First-principles data

wurtzite ZnO in P63mc, Cu on Zn's site next to Si on Zn's site, charge +1, C1 symmetry, local vibrational mode: the 2nd highest of 6
functional: DFT (r2SCAN)
proportion of the vibrational mode's kinetic energy localised on the silicon of the defect: 0.44
highest single-atom kinetic energy fraction of the mode among 3 O neighbors at 1.67 Å from the defect Si atom: 0.35
mode kinetic energy fraction on O at 1.67 Å from the defect Si atom (2nd highest value among 3 such neighbors): 0.15
fraction of the mode's kinetic energy on an O atom 1.67 Å from the defect's Si (3rd largest fraction among 3 such atoms): 0.03
inclination to the c axis of the motion of the silicon atom in the defect: 71 °

diamond-cubic germanium in Fd-3m, no. 227, Si–In complex (Si_Ge–In_Ge), at the measured lattice, charge -1, C3v symmetry, local vibrational mode: the highest of 2, 2-fold degenerate
functional: DFT (r2SCAN)
proportion of the vibrational mode's kinetic energy localised on the silicon of the defect: 0.79
squared amplitude of the normalized mass-weighted eigenvector on a Ge atom 2.38 Å from the defect Si, largest of 3 such values: 0.07
mode KE fraction on one Ge at 2.38 Å from defect Si (2nd highest of 3 values): 0.07
3rd largest fractional contribution to the mode kinetic energy among the 3 Ge neighbors 2.38 Å away from the Si of the defect: 0.07

alpha-gallium(III) nitride, vacancy–Si complex (V_Ga–Si_Ga), charge -1, C1 symmetry, local vibrational mode: the 5th highest of 6 found about its light atoms, in a phonon gap
functional: DFT (r2SCAN)
remark: the defect has a further local mode, which wasn't calculated
fractional contribution of a nearby nitrogen atom to the kinetic energy of the mode (lesser of 2 such contributions): 0.02
fractional contribution to the mode kinetic energy from a Ga atom in the neighbourhood of the defect: 0.02
inclination to the c axis of the motion of the silicon atom in the defect: 69 °

HZO in Pc, no. 7, N–Al complex (N_O–Al_Zr), polar orthorhombic phase, Hf and Zr in alternate (001) planes, charge +3, at a 3-fold site of O, C1 symmetry, local vibrational mode: the highest of 2
functional: DFT (r2SCAN)
proportion of the vibrational mode's kinetic energy localised on the nitrogen of the defect: 0.59
fractional contribution to the kinetic energy of the mode from one oxygen atom located 1.34 Å from the defect nitrogen: 0.26
fractional contribution to the kinetic energy of the mode from one oxygen atom located 1.36 Å from the defect nitrogen: 0.14